DFT results

Q: What does PBEsol give for boron subphosphide (R-3m) ((10-10) biaxial strain, ε = -2%)?
A: The E<sub>strain</sub> is 10.79 meV atom⁻¹ and the direction-averaged in-plane stress σ<sub>ip</sub> (positive for tension) is -10.21 GPa.

Q: What does SevenNet-0 (machine-learned potential) give for Ag<sub>3</sub>Li (I4/mmm) ((001) biaxial strain, ε = +0.5%)?
A: The E<sub>strain</sub> is 0.118 meV atom⁻¹ and the direction-averaged in-plane stress σ<sub>ip</sub> (positive for tension) is 0.210 GPa.

Task: estimate the PET-MAD-S 1.6 (machine-learned potential) result for a sheet of TaWS4 (+3% biaxial strain in its plane).
Answer: E<sub>strain</sub> 24.93 meV atom⁻¹ and average in-plane stress (tensile positive) 4.067 N/m

Task: estimate the GFN1-xTB (tight binding) result for SnGe (R3m) (+1.5% biaxial strain in the (0001) plane, other dimensions held).
Answer: E<sub>strain</sub> 5.047 meV atom⁻¹ and direction-averaged in-plane stress σ<sub>ip</sub> (positive for tension) 1.774 GPa

Q: What does SevenNet-0 (machine-learned potential) give for TiCr<sub>2</sub>S<sub>4</sub> (C2/m) (+2% uniaxial strain parallel to [001])?
A: The E<sub>strain</sub> is 2.050 meV atom⁻¹ and the uniaxial stress (+ tensile, − compressive) is 1.930 GPa.

Q: What does PW91 give for Si2CN4 (Aea2) (-2.4% biaxial strain in the (001) plane)?
A: The E<sub>strain</sub> is 11.10 meV atom⁻¹ and the direction-averaged in-plane stress σ<sub>ip</sub> (positive for tension) is -5.091 GPa.

Q: What does MACE-MPA-0 (machine-learned potential) give for SnAl2GeO6 (R3) (-1.2% biaxial strain in the (0001) plane)?
A: The E<sub>strain</sub> is 3.904 meV atom⁻¹ and the direction-averaged in-plane stress σ<sub>ip</sub> (positive for tension) is -4.974 GPa.

Q: What does Tersoff (force field) give for 2H-Si<sub>0.5</sub>Ge<sub>0.5</sub> (+2% uniaxial strain parallel to [1-100])?
A: The E<sub>strain</sub> is 3.828 meV atom⁻¹ and the uniaxial stress (+ tensile, − compressive) is 2.900 GPa.